{"formula": "Ag1 F6 Ga1 Tl2", "sg": "Fm-3m, cubic", "xc": "r2SCAN shifted to the HSE06 gap", "direct absorption edge (α = 10 μm⁻¹) [eV]": 6.01, "absorption coefficient at 589 nm from direct transitions [per μm]": 0.00, "maximum theoretical PV efficiency for a 0.5-micrometer-thick absorber (direct absorption only) [%]": 0.0}
{"formula": "Er1 H1 O1", "sg": "F-43m, cubic", "xc": "r2SCAN shifted to the HSE06 gap", "direct absorption edge (α = 10 μm⁻¹) [eV]": 5.57, "absorption coefficient at 589 nm from direct transitions [per μm]": 0.00, "maximum theoretical PV efficiency for a 0.5-micrometer-thick absorber (direct absorption only) [%]": 0.0}
{"formula": "As1 O5 Pd1 Sr1", "sg": "C2/c, monoclinic", "xc": "r2SCAN shifted to the HSE06 gap", "direct absorption edge (α = 10 μm⁻¹) [eV]": 1.60, "maximum theoretical PV efficiency for a 0.5-micrometer-thick absorber (direct absorption only) [%]": 27.9}
{"formula": "Ca4Al6O12S", "sg": "I-43m", "xc": "r2SCAN shifted to the HSE06 gap", "direct absorption edge (α = 10 μm⁻¹) [eV]": 6.35, "absorption coefficient at 589 nm from direct transitions [per μm]": 0.00, "maximum theoretical PV efficiency for a 0.5-micrometer-thick absorber (direct absorption only) [%]": 0.0}
{"formula": "Cs4 F12 Pb3 Sr1", "sg": "Im-3m, cubic", "xc": "r2SCAN shifted to the HSE06 gap", "direct absorption edge (α = 10 μm⁻¹) [eV]": 5.08, "absorption coefficient at 589 nm from direct transitions [per μm]": 0.00, "maximum theoretical PV efficiency for a 0.5-micrometer-thick absorber (direct absorption only) [%]": 0.0}
{"formula": "Ba2 Lu1 O6 U1", "sg": "Fm-3m, cubic", "xc": "r2SCAN+U shifted to the HSE06 gap", "direct absorption edge (α = 10 μm⁻¹) [eV]": 5.56, "absorption coefficient at 589 nm from direct transitions [per μm]": 0.00, "maximum theoretical PV efficiency for a 0.5-micrometer-thick absorber (direct absorption only) [%]": 0.0}
{"formula": "Ba2AlNbO6", "sg": "Fm-3m", "xc": "r2SCAN shifted to the HSE06 gap", "direct absorption edge (α = 10 μm⁻¹) [eV]": 4.95, "absorption coefficient at 589 nm from direct transitions [per μm]": 0.00, "maximum theoretical PV efficiency for a 0.5-micrometer-thick absorber (direct absorption only) [%]": 0.0}
{"formula": "F6 K2 Li1 V1", "sg": "Fm-3m, cubic", "xc": "r2SCAN+U shifted to the HSE06 gap", "direct absorption edge (α = 10 μm⁻¹) [eV]": 7.35, "absorption coefficient at 589 nm from direct transitions [per μm]": 0.00, "maximum theoretical PV efficiency for a 0.5-micrometer-thick absorber (direct absorption only) [%]": 0.3}